When GeSi5C6 (P31m) is calculated with mBEEF, the energy of formation is -0.23 eV/atom. When ordered TaMo₀.₅W₀.₅C (P3m1, no. 156) is calculated with MACE-MPA-0 (machine-learned potential), the energy of formation is -0.32 eV/atom. We ran GGA-PBEsol on Sc3BiSbTe (C2/c) (remark: doubtful: it relaxed to a cell whose proportions differ from the given one's by over 8%) and found that its energy of formation is -0.99 eV/atom. When ordered Mg₀.₅Cd₀.₅SiSb₀.₅As₁.₅ (P1, no. 1) is calculated with HSE, the energy of formation is -0.23 eV/atom. When ordered MgSb₀.₂₅As₁.₇₅ (P1, no. 1) is calculated with PET-OMat-S (machine-learned potential), the energy of formation is -0.25 eV/atom. We ran PET-OMat-S (machine-learned potential) on ordered In₀.₅Ga₀.₁₂₅Al₀.₃₇₅Sb (P-4m2, no. 115) and found that its energy of formation is -0.12 eV/atom. When BeCd₂Te₃ (Cc, no. 9) is calculated with SevenNet-0 (machine-learned potential), the energy of formation is -0.43 eV/atom. When Ba2Mg3O5 (Immm) is calculated with GGA-PBEsol, the energy of formation is -2.57 eV/atom. We ran PET-OMAD-S (machine-learned potential) on Li₂PbGeSe₂S₂ (Fmm2, no. 42) and found that its energy of formation is -0.78 eV/atom. We ran MS-PBEl on TaRhNi₂ (P4/mmm, no. 123) (remark: doubtful: it includes the strain energy of another functional's geometry) and found that its energy of formation is -0.45 eV/atom. When ZrSn₂ (Cmcm, no. 63) is calculated with r²SCAN, the energy of formation is -0.42 eV/atom. When Sr3CdS4 (Pm-3m) is calculated with rev-vdW-DF2, the energy of formation is -1.89 eV/atom.